LaAgPd5ThS8 (Pmm2) by GGA-PBEsol -> incompressibility 110 GPa
Na3TeF (No. 221) by r²SCAN -> acceptor ionisation energy in the hydrogen-like model 352.73 meV, effective Bohr radius of a hydrogenic acceptor 2.4 Å, hydrogenic donor binding energy 55.83 meV, hydrogenic donor radius 14.2 Å, ε_static (point-charge screening) 9.3
CsTa8Si2Te8 (No. 83), no spin by r²SCAN+rVV10 -> cell volume per atom 27.0 Å^3/atom
Cs2Sc18S21 (No. 189) by r²SCAN+rVV10 -> total magnetic moment per atom 0.00 Bohr magnetons per atom